Computed values

amorphous In-Ga-O with In:Ga = 2:1, In atom (bonded to 6 O; to 5 O without the defect; 3.48 Å from the defect) at an O vacancy (charge +2; the missing O was bonded to 1 In and 2 Ga; nearest metals Ga at 2.3 Å, Ga at 2.4 Å, In at 2.4 Å, Ga at 3.1 Å and Ga at 3.1 Å)
functional: DFT-r2SCAN
remark: such values missed their lab check, which had only other elements; a learned potential made the glass; the structure isn't a minimum in HSE06; includes a lasting rearrangement of the glass
quadrupole coupling constant C_Q of ¹¹⁵In: -197 MHz
electric field gradient asymmetry parameter: 0.33

amorphous 2:1:3 indium-gallium-zinc oxide, In atom (bonded to 5 O; 3.23 Å from the defect) at an O vacancy holding one H (charge +1; as H on metal; the missing O was bonded to 2 In and 2 Zn; nearest metals In at 1.9 Å, Zn at 1.9 Å, In at 2.4 Å, Zn at 2.4 Å and Zn at 3.7 Å)
functional: HSE06 on r2SCAN geometries
remark: such values missed their lab check, which had only other elements; a learned potential made the glass
quadrupole coupling constant C_Q of ¹¹⁵In: -277 MHz

amorphous 1:1:2 indium-gallium-zinc oxide, In atom (bonded to 5 O; 3.02 Å from the defect) at interstitial H (charge -1; as a hydroxyl; nearest metals Ga at 2.5 Å, In at 2.7 Å, Ga at 2.8 Å, In at 3.0 Å and Zn at 3.1 Å)
functional: HSE06 on r2SCAN geometries
remark: such values missed their lab check, which had only other elements; a learned potential made the glass; the structure isn't a minimum in HSE06; metals trap two of the electrons, and in HSE06 such forms are almost never as stable as charge +1; includes a lasting rearrangement of the glass
quadrupole coupling constant C_Q of ¹¹⁵In: 193 MHz

amorphous In-Zn oxide (In:Zn = 5:1), In atom (bonded to 6 O; 2.16 Å from the defect) at an O vacancy holding one H (charge +1; as H on metal; the missing O was bonded to 4 In; nearest metals In at 2.2 Å, In at 2.3 Å, In at 2.5 Å, In at 2.7 Å and Zn at 2.9 Å)
functional: DFT-r2SCAN
remark: such values missed their lab check, which had only other elements; a learned potential made the glass
quadrupole coupling constant C_Q of ¹¹⁵In: -309 MHz
electric field gradient asymmetry parameter: 0.37

InGaZnO4 in a low-density amorphous state at 5.24 g/cm³, In atom (bonded to 5 O; 2.74 Å from the defect) at interstitial H (charge -1; as a hydroxyl; nearest metals Ga at 2.5 Å, Ga at 2.7 Å, In at 2.7 Å, Ga at 3.3 Å and Zn at 3.3 Å)
functional: DFT-r2SCAN
remark: such values missed their lab check, which had only other elements; a learned potential made the glass; metals trap two of the electrons, and in HSE06 such forms are almost never as stable as charge +1; includes a lasting rearrangement of the glass
quadrupole coupling constant C_Q of ¹¹⁵In: 184 MHz
electric field gradient asymmetry parameter: 0.20

amorphous In-Ga-Zn oxide (In:Ga:Zn = 3:2:1), In atom (bonded to 4 O; to 5 O without the defect; 2.53 Å from the defect) at an O vacancy (charge +2; the missing O was bonded to 3 In and 1 Ga; nearest metals In at 2.1 Å, In at 2.5 Å, In at 2.5 Å, Ga at 2.8 Å and Ga at 3.7 Å)
functional: HSE06 on r2SCAN geometries
remark: such values missed their lab check, which had only other elements; a learned potential made the glass
quadrupole coupling constant C_Q of ¹¹⁵In: 239 MHz

amorphous In-Zn oxide (In:Zn = 1:1), In atom (bonded to 4 O; to 5 O without the defect; 2.29 Å from the defect) at an O vacancy (charge 0; the missing O was bonded to 4 In; nearest metals In at 1.7 Å, In at 2.2 Å, In at 2.3 Å, In at 2.6 Å and Zn at 3.1 Å)
functional: DFT-r2SCAN
remark: such values missed their lab check, which had only other elements; a learned potential made the glass; includes a lasting rearrangement of the glass
quadrupole coupling constant C_Q of ¹¹⁵In: 156 MHz
electric field gradient asymmetry parameter: 0.69

amorphous 2:2:1 indium-gallium-zinc oxide, In atom (bonded to 5 O; 2.77 Å from the defect) at interstitial H (charge -1; as a hydroxyl; nearest metals In at 2.6 Å, In at 2.8 Å, In at 2.9 Å, Ga at 3.0 Å and In at 3.1 Å)
functional: HSE06 on r2SCAN geometries
remark: such values missed their lab check, which had only other elements; a learned potential made the glass; the structure isn't a minimum in HSE06; metals trap two of the electrons, and in HSE06 such forms are almost never as stable as charge +1; includes a lasting rearrangement of the glass
quadrupole coupling constant C_Q of ¹¹⁵In: -357 MHz

amorphous 1:1:4 indium-gallium-zinc oxide, In atom (with a share of the trapped electrons; neighbours O at 2.08, 2.13 and 2.14 Å; nearest metal In at 2.66 Å; 4.4 Å from the defect) at interstitial H (charge -1; as a hydroxyl; nearest metals Zn at 2.2 Å, Zn at 2.3 Å, In at 2.5 Å, Zn at 2.7 Å and Zn at 2.9 Å)
functional: LAK on r2SCAN geometries
remark: such values missed their lab check, which had only other elements; a learned potential made the glass; metals trap two of the electrons, and in HSE06 such forms are almost never as stable as charge +1; includes a lasting rearrangement of the glass
quadrupole coupling constant C_Q of ¹¹⁵In: -410 MHz
electric field gradient asymmetry parameter: 0.23

amorphous 4:1:1 indium-gallium-zinc oxide, In atom (bonded to 5 O at 2.06 to 2.27 Å), defect-free, quenched sample 1
functional: r2SCAN with semicore states
remark: such values missed their lab check, which had only other elements; a learned potential made the glass; the sign means little, as η is near 1
quadrupole coupling constant C_Q of ¹¹⁵In: 150 MHz

amorphous In-Ga-Zn oxide (In:Ga:Zn = 1:3:2), In atom (bonded to 5 O; 3.63 Å from the defect) at interstitial H (charge -1; as H on metal; nearest metals Zn at 1.6 Å, Ga at 1.8 Å, Zn at 2.8 Å, Zn at 2.9 Å and Ga at 2.9 Å)
functional: HSE06 on r2SCAN geometries
remark: such values missed their lab check, which had only other elements; a learned potential made the glass; usually not the lowest form at this charge
quadrupole coupling constant C_Q of ¹¹⁵In: -165 MHz

amorphous 3:1:1 indium-gallium-zinc oxide, In atom (with a share of the trapped electrons; neighbours O at 2.12, 2.12, 2.32 and 2.50 Å; nearest metal Ga at 2.71 Å; 1.69 Å from the defect) at an O vacancy (charge 0; the missing O was bonded to 3 In and 1 Ga; nearest metals In at 1.7 Å, Ga at 1.7 Å, In at 2.6 Å, In at 2.8 Å and In at 3.5 Å)
functional: LAK on r2SCAN geometries
remark: such values missed their lab check, which had only other elements; a learned potential made the glass; the sign means little, as η is near 1
quadrupole coupling constant C_Q of ¹¹⁵In: 270 MHz
electric field gradient asymmetry parameter: 0.93